Formula; System; Functional; Remark; Result
a-InGaZnO4 (low density, 5.53 g/cc); "O atom (bonded to 1 In, 1 Ga and 1 Zn; 3.33 Å from the defect) at an O vacancy holding two H (charge 0; as two H on metals; the missing O was bonded to 1 In, 1 Ga and 1 Zn; nearest metals Zn at 2.6 Å, In at 2.6 Å, Ga at 2.7 Å, Zn at 2.9 Å and Zn at 3.2 Å)"; r²SCAN; "not checked against measurements; a learned potential made the glass; with the core hole its sign may differ"; "ΔEB(O 1s, initial state) with respect to the pristine-film O average -0.18 eV; initial-state O 1s core-level binding energy shift relative to the same atom in the defect-free structure -0.46 eV"
OH-terminated disordered RuO2 layer on Ru(0001) at 3.8 OH/nm², modelling native ruthenium oxide; "tetrakis(dimethylamido)hafnium adsorbed on a full inhibitor layer of acetic acid (bound by AcOH + OH* → C2H3O2* + H2O; 3.8 per nm²), 1.57 nm² cell, gas at 10 Pa"; transition-state theory on rev-vdW-DF2//r²SCAN+rVV10; "not checked against measurements; its electronic state is in doubt; one patch of a glass that a learned potential made; with estimated vibrations"; log10 of the equilibrium fractional coverage by the intact molecule at 250 °C, ignoring reactions -9.6
Hf(NEtMe)4 adsorbed on amorphous SiO2 with 4.1 OH per nm²; coverage 0.69 per nm², reacted: HfC12H33N4 (with H from the surface, on O); RPBE-D3//r²SCAN+rVV10; "the same calculation in r2SCAN+rVV10 missed its lab check; one small patch, and a learned potential made the glass; the surface is metastable, as it has a lower form; other products may be lower"; E_ads for reactive adsorption from the gas phase (negative if exothermic) -2.47 eV
reaction CH2C* → CH2* + C* on Mo/Si-terminated tetragonal MoSi2(110); -; harmonic transition-state theory on optB88-vdW//rev-vdW-DF2; the same calculation in rev-vdW-DF2 missed its lab check on barriers; "log10 of the forward rate coefficient in s⁻¹ at 200 °C -6.3; log10 of the forward rate coefficient in s⁻¹ at 300 °C -3.0; log10 of the forward rate coefficient in s⁻¹ at 400 °C -0.6; log10 of the reverse rate constant in s⁻¹ at 300 °C, per site at unit coverages 0.6"
monoclinic Sr:ZrO2 (space group P21/c) with 6.25% Sr on the cation sublattice, 3.12% compensating vacancies on the O sublattice and sequential dopant filling of adjacent cation layers perpendicular to the polar phase's c axis; stress-free, Zr30Sr2O62 cell; DFT-LDA; not checked against measurements; total energy relative to the ferroelectric orthorhombic phase (Pca21) -28.6 meV per formula unit
pristine Rh(111); intact adsorbed MeNH2, coverage 1.01 per nm²; r²SCAN on r²SCAN+rVV10 geometries; -; Φ (with adsorbate) 4.12 eV
Si adatom on the Si-terminated (10-12) surface of C40 TaSi2; ideal cut, lowest-energy termination; GGA-PBEsol; "the same calculation in r2SCAN missed its lab check on pure metals' adatoms; uses lower magnetic states in which it wasn't relaxed; this ideal face wouldn't be stable in equilibrium"; "migration barrier along [010] 0.75 eV; hopping barrier along [010] measured from the deepest metastable state on the hop path 0.47 eV; migration barrier across [010] 0.89 eV; ETS − E(lowest metastable state) on the migration path across [010] 0.71 eV"
Al substituting for Si at the coincidence interface of C54 TiSi2(001) with Si-terminated 3C-SiC(111); one solute atom per 0.59 nm², matched at 3:7 surface cells, rotated by 10.7°, SiC strained by 1.6% and 1%, with a the shortest axis and c the longest; RPBE; "the same calculation in r2SCAN missed its lab check; an idealized interface, with no sites tried inside the SiC; includes a transfer of charge that parted faces wouldn't have"; effect of solute on work of separation, per solute atom, Rice-Wang (positive = cohesion-enhancing, negative = embrittling), SiC-side fracture surface carrying the solute -0.42 eV
polar orthorhombic (Pca21) ZrO2 with Ta on 3.12% of the cation sites and N on 1.56% of the anion sites; stress-free, one quasi-random Zr31TaO63N cell; DFT-LDA; not checked against measurements; "a-axis lattice parameter 5.210 Å; b-axis lattice parameter 5.011 Å; lattice parameter c 5.029 Å"
a single Cu adatom at an A step (with a square microfacet), with Bi in every second site of its edge, of Cu(111); -; transition-state theory on r²SCAN+rVV10; "this method missed its lab check on barriers; the adatom is metastable, as it's lower once it enters or rearranges the surface; the added element's arrangement is assumed"; "hopping rate per path for step descent at 25 °C 0.00061 s⁻¹; hopping rate per path for step descent at 100 °C 0.90 s⁻¹; hopping rate per path for step descent at 250 °C 3700 s⁻¹; hopping rate per path for step descent at 400 °C 370000 s⁻¹"
hcp Pb; r2SCAN structure; LAK; -; "ballistic-limit conductance per cross-sectional area, current crossing the (0001) plane 0.889 ×10¹⁵ S/m²; ballistic-limit conductance per cross-sectional area, current crossing the (10-10) plane 0.823 ×10¹⁵ S/m²; ballistic-limit conductance per cross-sectional area, current crossing the (11-20) plane 0.797 ×10¹⁵ S/m²; ballistic-limit conductance per cross-sectional area, current crossing the (10-11) plane 0.874 ×10¹⁵ S/m²"
amorphous indium gallium zinc oxide with an atomic ratio of In:Ga:Zn = 4:1:1; "O atom (bonded to 4 In; 2.78 Å from the defect) at an O vacancy holding one H (charge -1; as H on metal; the missing O was bonded to 3 In and 1 Ga; nearest metals In at 2.2 Å, In at 2.2 Å, Ga at 2.6 Å, In at 2.9 Å and In at 3.0 Å)"; LAK on r²SCAN geometries; "such values missed their lab check; a learned potential made the glass; metals trap two of the electrons, and in HSE06 such forms are almost never as stable as charge +1; includes a lasting rearrangement of the glass"; C_Q(¹⁷O) 2.39 MHz